DFT results

ScZr2N2 [Immm, no. 71] was studied in DFT (PBEsol), where its electrical resistivity of a square nanowire 8 nm wide at 300 K equals 31.6 μΩ-cm.